First-principles data

When the band of the antisymmetric N-H stretch of hydrogen-bonded NH2 bonded to Ru and Si (one mode per cell) at the reacting site after the step Ru(chd)(CO)3 → Ru(chd)(CO)2* + CO (chd = 1,3-cyclohexadiene) on β-Si3N4(0001) functionalized with NH2 at 6.0/nm² and NH at 6.0/nm² (lateral cell size 1.5 nm²) is calculated with DFT (PBEsol) (remark: such values missed their lab check in r2SCAN+rVV10; the product may have lower forms), the harmonic vibrational frequency is 3364 cm-1.